First-principles data

bare (110) face of NiAl, surface Ni atom (bonded to H, 6 Al and 4 Ni, and to Si of the adsorbate; level with the adsorbate-free surface's top heavy atom; one of 2 alike) beside intact adsorbed Si2H6, surface concentration Γ = 1.08 nm⁻² by PBEsol ΔSCF on r2SCAN+rVV10 geometries (remark: its lab check passed, but had no case like this; partly dissociated, with a bond stretched by over 18%) => Ni 2p3/2 core-electron binding energy (CEBE) from EF on a scale anchored to one measured line 853.20 eV, binding energy offset of the nickel 2p3/2 photoemission peak from the substrate's own peak 0.33 eV
bare NiSi(010), in the setting Pnma, whose b is the shortest axis, surface Ni atom (bonded to 4 Si, and to N and Co of the adsorbate; level with the adsorbate-free surface's top heavy atom) beside intact adsorbed Co(CO)3(NO), coverage 0.89 per nm² by r2SCAN ΔSCF on r2SCAN+rVV10 geometries (remark: its lab check passed, but had no case like this; the thin slab distorts; the surface is metastable, as it has a lower form; partly dissociated, with a bond stretched by over 18%; its calibration, in a metal, may not carry over; a bond of the surface opens) => Ni 2p3/2 core-electron binding energy (CEBE) from EF on a scale anchored to one measured line 853.11 eV